Computed values

α-quartz SiO2(10-10) with a vicinal silanol density of 7.6 nm⁻², etch step (*O)Si(OH)3 + H2O(g) → *OH + Si(OH)4(g) (H2O breaking the last Si-O back bond; once the site has reacted with 2 H2O), simulation cell of 1.31 nm²; transition-state theory on RPBE//r2SCAN+rVV10 (remark: r2SCAN+rVV10 missed its lab check on barriers; this method's largest rise lies between other states); common logarithm of the rate in s⁻¹ per empty site for crossing the barrier from the gas at 1 Torr and 25 °C: -13.7; common logarithm of the rate in s⁻¹ per empty site for crossing the barrier from the gas at 1 Torr and 250 °C: -6.9; common logarithm of the rate in s⁻¹ per empty site for crossing the barrier from the gas at 1 Torr and 600 °C: -3.2; log10 of the elementary-step rate constant in s⁻¹ from the adsorbed state at T = 25 °C: -7.3; log10 of the elementary-step rate constant in s⁻¹ from the adsorbed state at T = 250 °C: 1.6; log10 of the elementary-step rate constant in s⁻¹ from the adsorbed state at T = 600 °C: 6.3
Ge(100)-(2×1), with one Br on each dimer atom, etch step (*Ge)2(*GeBr)GeBr + H2O(g) → (*Ge)2(*GeBr)Ge(OH) + HBr(g) (H2O replacing Br), 1.28 nm² cell; transition-state theory on HSE06-D3(BJ)//r2SCAN+rVV10 with a ωB97M-V cluster correction (remark: r2SCAN+rVV10 missed its lab check on barriers); common logarithm of the rate in s⁻¹ per empty site for crossing the barrier from the gas at 1 Torr and 25 °C: -10.7; common logarithm of the rate in s⁻¹ per empty site for crossing the barrier from the gas at 1 Torr and 250 °C: -5.3; common logarithm of the rate in s⁻¹ per empty site for crossing the barrier from the gas at 1 Torr and 600 °C: -2.3; log10 of the elementary-step rate constant in s⁻¹ from the adsorbed state at T = 25 °C: -7.5; log10 of the elementary-step rate constant in s⁻¹ from the adsorbed state at T = 250 °C: 0.9; log10 of the elementary-step rate constant in s⁻¹ from the adsorbed state at T = 600 °C: 5.3